{"compound": "Cl-terminated (-111) surface of monoclinic HfO2 with 9.2 Cl atoms per nm²", "system": "reaction Hf(HCOO)4* → Hf vacancy + Hf(HCOO)4(g) at a top Hf atom (originally bonded to 4 O and 3 Cl), 1.31 nm² cell", "method": "r²SCAN+rVV10", "remark": "not checked against measurements; includes the strain of a crowded layer; may include a rearrangement of the surface", "etch product desorption energy [eV]": 4.19}
{"compound": "AlOF in amorphous form", "system": "reaction AlH3* → Al vacancy + AlH3(g) at a top Al atom (originally bonded to 4 F and 2 O), in a rebuilt form of the surface, 1.39 nm² cell", "method": "ωB97M-V//r²SCAN+rVV10", "remark": "not checked against measurements; a state may be metastable; one site of one small amorphous model", "etch product desorption energy [eV]": 2.99}
{"compound": "(010) surface of fluorinated β-Ga2O3, 11.6 F atoms/nm²", "system": "reaction Ga(acnac)2* + F* → Ga vacancy + GaF(acnac)2(g) (acnac = 4-iminopent-2-en-2-olate) at a top Ga atom (originally bonded to 3 F and 2 O), 1.37 nm² cell", "method": "r²SCAN+rVV10", "remark": "not checked against measurements; a state may be metastable; the surface is metastable, as it has a lower form", "etch product desorption energy [eV]": 5.44}
{"compound": "HfF4 surface with (100) orientation", "system": "reaction Hf(NH3)* + 4 F* → Hf vacancy + HfF4(NH3)(g) at a top Hf atom (originally bonded to 6 F), 1.52 nm² cell", "method": "HSE06-D3(BJ)//r²SCAN+rVV10", "remark": "not checked against measurements", "etch product desorption energy [eV]": 3.81}
{"compound": "HfF4 surface with (100) orientation", "system": "reaction Hf(NMe2)2* + 2 F* → Hf vacancy + HfF2(NMe2)2(g) at a top Hf atom (originally bonded to 6 F), 1.52 nm² cell", "method": "rev-vdW-DF2//r²SCAN+rVV10", "remark": "not checked against measurements; a state may be metastable", "etch product desorption energy [eV]": 3.15}
{"compound": "LiF surface with (100) orientation", "system": "reaction Li(C2H5)* → Li vacancy + Li(C2H5)(g) at a top Li atom (originally bonded to 5 F), 1.18 nm² cell", "method": "HSE06-D3(BJ)//r²SCAN+rVV10", "remark": "not checked against measurements", "etch product desorption energy [eV]": 3.35}
{"compound": "LaF3 surface with (0001) orientation", "system": "reaction La(NMe3)* + 3 F* → La vacancy + LaF3(NMe3)(g) at a top La atom (originally bonded to 9 F), 1.33 nm² cell", "method": "rev-vdW-DF2//r²SCAN+rVV10", "remark": "not checked against measurements", "etch product desorption energy [eV]": 5.11}
{"compound": "surface site with coordination number 5 on α-AlF3(01-12)", "system": "reaction Al(NH2)3* → Al vacancy + Al(NH2)3(g) at a top Al atom (originally bonded to 5 F), 1.92 nm² cell", "method": "rev-vdW-DF2//r²SCAN+rVV10", "remark": "not checked against measurements; a state may be metastable", "etch product desorption energy [eV]": 4.98}